Hf2Si (I4/mcm), (101) surface, 10.0 Å film by LDA -> work function 3.74 eV
niobium disulphide (P6_3/mmc, no. 194), atomically thin sheet, 3 layers thick by PBEsol -> computed band-gap energy 0.00 eV; vs measured: bulk NbS2 (2H, P63/mmc): band gap 0 eV (a metal, no gap)
In2Ga2SbP3 (Cmm2, no. 35) by PBE -> longitudinal sound speed in the polycrystalline material 4.630 km/s, aggregate shear-wave velocity VS 2.636 km/s, ΘD (elastic) 295.2 K
Sc2InGaO6 (P-3m1, no. 164), neutral Ga_Sc center, supercell of 30 atoms by PBEsol -> average outward relaxation of the first-neighbor shell around the defect -0.085 Å, displacement d_max of the most displaced host atom 0.115 Å
rock-salt zirconium mononitride (Fm-3m, no. 225), C_N center, substitution level 1/16 by r2SCAN (remark: doubtful) -> ΔE_sub 1.34 eV
AlCo (P-6m2, no. 187), Fe_Co center, substitution level 1/18 by PET-OMat-S (machine-learned potential) -> ΔE_sub 0.27 eV
MoWS2Te2 (P-6m2, no. 187), biaxially strained by -0.75% in the ordered crystal's own (0001) plane by PBE+D3(BJ) -> computed energy separation between the highest filled and lowest empty states 0.000 eV
CsTiF3 (Pm-3m, no. 221), neutral V_Cs center, 40-atom supercell, referenced to the pure elements by PET-OMat-S (machine-learned potential) -> energy of formation 0.40 eV
YSc4N5 (C2/m), Mg substituting for Sc (site 2 of 2), 1 in 12 by mBJ -> computed largest gap near EF 1.205 eV, computed energy separation between the highest filled and lowest empty states 0.000 eV
Mg2SnSiN4 (I-4, no. 82) by PBEsol+D3 -> computed largest gap near EF 2.287 eV, computed energy separation between the highest filled and lowest empty states 2.287 eV
LuScO2Br2 (P4mm, no. 99), Te_Br center (8-fold site), substitution level 1/8 by PBE+D3(BJ) -> a 3.667 Å, cell parameter along the c axis 8.478 Å, average distance from the impurity site to the 8 nearest atoms 3.374 Å, volumetric strain based on volume per atom 2.342 %
BAlN2(100) surface (Pmn2_1, no. 31), 4.2 Å thick film by PBE0@PBE -> computed band-gap energy 4.25 eV
TiMoC (P3m1, no. 156), N_C center, substitution level 1/9 by vdW-DF -> DOS near EF (about ±0.4 eV) 0.565 states/eV per atom
Mg2CdHg2S5 (I-4m2, no. 119) by SevenNet-l3i5+D3(BJ) (machine-learned potential) -> Hill shear modulus 13.76 GPa, VRH-averaged elastic modulus E 38.14 GPa, C11 79.53 GPa, C12 39.01 GPa, C13 50.14 GPa, C33 63.36 GPa
WMoO4Br4 (Pm, no. 6) by rev-vdW-DF2 -> a 3.874 Å, b lattice parameter 8.469 Å, cell parameter along the c axis 7.628 Å, crystallographic density Dx 4.402 g cm⁻³, mean nearest-neighbour distance 2.056 Å, ∠(a, c) of the conventional cell 90.03 °
MoAl2(010) surface (Cmmm, no. 65), 12.1 Å thick film by PBE -> DOS near EF (about ±0.2 eV) 0.930 states/eV per atom
rutile magnesium fluoride (P4_2/mnm, no. 136), Au_Mg center, doped at 1 in 8, biaxially strained by +1.5% in the (001) plane by PBE -> a 4.754 Å, cell parameter along the c axis 3.173 Å, average distance from the impurity site to the 6 nearest atoms 2.267 Å, volumetric strain based on volume per atom 3.756 %
HfNbCN (P4/mmm, no. 123), neutral V_N center, +1.5% biaxial strain in the (001) plane of the ordered structure, 32-atom supercell by AM05 -> DOS near EF (about ±0.4 eV) 0.360 states/eV per atom
GeSi3O8 (C2, no. 5), neutral Ge_Si center (site 2 of 2), supercell of 24 atoms by PBE0@PBE -> computed largest gap near EF 7.296 eV, computed energy separation between the highest filled and lowest empty states 7.296 eV
CdO (Fm-3m) by PBE (remark: doubtful) -> Hill shear modulus 43.14 GPa, VRH-averaged elastic modulus E 116.2 GPa, C11 178.5 GPa, C12 99.58 GPa, C44 45.77 GPa, ν (Hill average) 0.346
In2GaAlO6 (R3, no. 146), neutral In_Al center, 40-atom supercell, referenced to the pure elements by LDA (remark: doubtful: it includes the strain energy of another functional's geometry) -> energy of formation 3.62 eV
lanthanum silver oxysulfide(100) surface (P4/nmm, no. 129), 8.2 Å thick film by PBE+D3(BJ) -> ionization potential (IP) 4.09 eV
C54 titanium digermanide(010) surface (Fddd, no. 70), 8.7 Å thick film by r2SCAN -> DOS near EF (about ±0.2 eV) 0.500 states/eV per atom
MoWB8 (P-1, no. 2) by PBE -> DOS near EF (about ±0.4 eV) 0.100 states/eV per atom
YSc2AlN4 (P2/m, no. 10), Ga_Al center, substitution level 1/4 by LDA -> computed energy separation between the highest filled and lowest empty states 0.146 eV
SbAs4 (C2/m), neutral As-on-Sb antisite, 30-atom cell by PBE -> DOS near EF (about ±0.4 eV) 0.151 states/eV per atom
LaCu2(10-11) surface (P6/mmm, no. 191), 7.9 Å thick film by PBEsol -> work function 3.33 eV
W4S7Se (Cm, no. 8), Cl_S center (site 4 of 7), substitution level 1/14 by PET-OMat-S+D3(BJ) (machine-learned potential) -> ΔE_sub 0.78 eV
corundum-type In2O3 (R-3c), (0001) surface, 9.7 Å film by PBEsol -> computed direct band gap 1.412 eV; vs measured: bulk In2O3 (Ia-3): band gap 2.61 eV
GeSiO4(110) surface (C222_1, no. 20), 15.2 Å thick film by PBE+D3(BJ) (remark: doubtful: it includes the strain energy of another functional's geometry) -> surface energy per unit area 0.97 J/m^2
Ta2MoWS8, atomically thin sheet by SCAN -> DOS near EF (about ±0.4 eV) 0.387 states/eV per atom
Ge2Si3 (P-1, no. 2) by mBJ -> computed largest gap near EF 1.173 eV, computed energy separation between the highest filled and lowest empty states 1.173 eV